Computed values

With LDA, we obtain for CdK<sub>2</sub>Cl<sub>4</sub> (space group C2/m) a mean atomic volume of 24.5 Å³ per atom. Calculations on Tl<sub>3</sub>PoF (space group Pm-3m) with r2SCAN yield a mean atomic volume of 30.0 Å³ per atom. Calculations on Ni<sub>6</sub>PtW (space group P4/mmm) with r2SCAN yield a mean atomic volume of 11.7 Å³ per atom. With rev-vdW-DF2, we obtain for Ac<sub>2</sub>SiBr<sub>2</sub> (space group P-3m1) a mean atomic volume of 35.9 Å³ per atom.